Computed values

- Cs2SbOF5 [I4mm]: r2SCAN+D3(BJ)-ATM lowest Γ-point phonon frequency excluding acoustic modes (imaginary reported as negative) 50.98 cm^-1, average high-frequency dielectric constant 2.143, isotropically averaged refractive index n(λ → ∞) 1.464, signed birefringence (nε − nω) 0.012
- Ca₂HfZrN₄ [P2/m, monoclinic]: hybrid DFT (HSE06) average volume per atom 13 A^3/atom
- Ti2Nb2C3 [I4/mmm]: DFT (r2SCAN) ΔEf -0.8 eV/atom
- NiAl₃ [C2/m, monoclinic]: DFT (r2SCAN) density of electronic states g(E) within roughly 0.2 eV on either side of the Fermi level 0.452 states/eV per atom, Fermi velocity averaged over the Fermi surface 6.703 10⁵ m/s
- InGa₄AlP₆ [P3m1, trigonal]: B3LYP calculated lowest direct bandgap 2.252 eV
- CaMg₅As₄ [P3̄m1, trigonal]: optB88-vdW lowest Γ-point phonon frequency excluding acoustic modes (imaginary reported as negative) 54.76 cm^-1
- RbSrCaO₆I [R3, rhombohedral]: SevenNet-l3i5 (machine-learned potential) ΔEf -1.7 eV/atom
- SrNiSi [P4/nmm]: MACE-MPA-0 (machine-learned potential) Voigt–Reuss–Hill shear modulus 25.05 GPa, isotropic Young's modulus in the Voigt–Reuss–Hill (VRH) scheme 62.30 GPa, C11 116.5 GPa, C12 11.02 GPa, C13 28.16 GPa, C33 38.12 GPa
- wurtzite-kesterite Ag₂ZnSiS₄, +1.5% isotropic strain within the (010) plane: MACE-MPA-0 (machine-learned potential) average volume per atom 22 A^3/atom
- SrPtO₃ [P6₃mc, hexagonal]: DFT-PBEsol hole conductivity effective mass (directional harmonic mean) 2.054 m0, C11 101.7 GPa, C12 30.49 GPa, C13 28.57 GPa, C33 272.8 GPa
- Ge₂Sn [I4̄m2, tetragonal]: TPSS density of electronic states g(E) within roughly 0.2 eV on either side of the Fermi level 0.056 states/eV per atom
- GeSi₆C [R3m, rhombohedral]: PET-OMat-S (machine-learned potential) (remark: without LO-TO splitting) highest optical phonon frequency at Γ 730 cm^-1
- Gd₃CsNa₂S₆ [C2/m, monoclinic]: SevenNet-0 (machine-learned potential) Voigt–Reuss–Hill shear modulus 19.71 GPa, isotropic Young's modulus in the Voigt–Reuss–Hill (VRH) scheme 50.77 GPa, ν (Hill average) 0.288, speed of sound (longitudinal, polycrystalline) 3.880 km/s, transverse elastic wave velocity in the polycrystal 2.117 km/s, elastic-constant Debye temperature TD 235.7 K
- CsLaO₂ [P6₃/mmc, hexagonal]: MACE-MPA-0 (machine-learned potential) average volume per atom 22 A^3/atom
- ZnHg₂SeTe₂ [P3m1, trigonal]: DFT (LDA) ΔEf -0.2 eV/atom
- YPd₂Ge₂ [I4/mmm, tetragonal]: DFT-PBEsol density of electronic states g(E) within roughly 0.2 eV on either side of the Fermi level 0.525 states/eV per atom